| crystal | space group | case | functional | remark | result |
|---|---|---|---|---|---|
| 4H-SiC | P6₃mc, #186 | Sc_Si–Be_Si, 4H polytype, charge -2, spin 1/2, on the hexagonal site of Si and the quasi-cubic site of Si, about Cs symmetry, nucleus: Si with 4 C at 1.86 to 1.89 Å, 4.5 Å from the atom with the most spin, mean of 2 alike | DD-PBE0 on HSE06 geometries | - | spin density integrated over the atom's Voronoi cell 0.008 electrons |
| monoclinic HfO₂ | - | Y_Hf–Al_Hf, charge -1, spin 1/2, about C1 symmetry, nucleus: Y with 7 O at 2.14 to 2.53 Å, part of the defect, 2.53 Å from the atom with the most spin | PBEsol on HSE06 geometries | this charge is never the stable one | spin density integrated over the atom's Voronoi cell 0.010 electrons |
| alpha-quartz SiO2 | P3221 | As on Si's site next to Hf on Si's site, charge 0, spin 1/2, about C1 symmetry, nucleus: Hf with 5 O at 1.91 to 2.84 Å, part of the defect, 3.24 Å from the atom with the most spin | HSE06 | this charge is never the stable one | spin density integrated over the atom's Voronoi cell 0.000 electrons |
| AlN | - | Ge_Al–C_N, charge -1, spin 1/2, about Cs symmetry, nucleus: C with 1 Ge at 1.91 Å and 3 Al at 1.93 to 1.95 Å, part of the defect, 1.91 Å from the atom with the most spin | DD-PBE0 on HSE06 geometries | this charge is never the stable one | spin density integrated over the atom's Voronoi cell 0.003 electrons |
| monoclinic ZrO₂ | P2₁/c, #14 | Se_O, charge -1, spin 1/2, on the O site with 3 Zr at a mean 2.09 Å, about C1 symmetry, nucleus: Zr with 7 O at 2.04 to 2.34 Å and 1 Se at 3.42 Å, 4.03 Å from the atom with the most spin | r²SCAN on HSE06 geometries | - | spin density integrated over the atom's Voronoi cell 0.033 electrons |
| Si | - | C_Si–Bi_Si, charge 0, spin 1/2, about C3v symmetry, nucleus: Si with 4 Si at 2.35 to 2.36 Å, 8.14 Å from the atom with the most spin, mean of 3 alike | PBEsol on HSE06 geometries | - | spin density integrated over the atom's Voronoi cell 0.015 electrons |
| GaN | - | Ruᵢ, charge +1, spin 1/2, about Cs symmetry, nucleus: Ru with 6 N at 2.21 to 2.50 Å and 6 Ga at 2.28 to 2.69 Å, part of the defect and with the most spin | DD-PBE0 on HSE06 geometries | this charge is never the stable one | spin density integrated over the atom's Voronoi cell 0.719 electrons |
| beta-Si₃N₄ | P6₃/m, #176 | Rhᵢ, charge +1, spin 1, about S6 symmetry, nucleus: Si with 4 N at 1.72 to 1.76 Å, 3.47 Å from the atom with the most spin, mean of 6 alike | HSE06 | - | spin density integrated over the atom's Voronoi cell 0.002 electrons; d-projected spin magnetization within the atom's PAW sphere 0.001 electrons |
| HfSiO4 | I41/amd | La on Hf's site next to interstitial H, charge +2, spin 1, about C1 symmetry, nucleus: O with 1 Si at 1.66 Å and 2 Hf at 2.20 to 2.31 Å, 7.76 Å from the atom with the most spin | r²SCAN on HSE06 geometries | the defect's images may have set the spin's place | spin density integrated over the atom's Voronoi cell 0.372 electrons |
| tetragonal TiSrO₃ | - | Au_Ti, charge -2, spin 1/2, about C1 symmetry, nucleus: Ti with 6 O at 1.84 to 2.09 Å, 3.92 Å from the atom with the most spin | r²SCAN on HSE06 geometries | this charge is never the stable one; some of the distortion may be the host's own | spin density integrated over the atom's Voronoi cell 0.025 electrons |
| corundum (Al₂O₃) | - | Cr_Al, charge +2, spin 1/2, about C1 symmetry, nucleus: Al with 6 O at 1.82 to 2.05 Å, 2.84 Å from the atom with the most spin | PBEsol on HSE06 geometries | - | spin density integrated over the atom's Voronoi cell 0.005 electrons |
| InP | - | Ga_P, charge -1, spin 1/2, about C1 symmetry, nucleus: In with 1 Ga at 2.53 Å and 3 P at 2.57 to 2.61 Å, 2.53 Å from the atom with the most spin | PBEsol on HSE06 geometries | - | spin density integrated over the atom's Voronoi cell 0.026 electrons |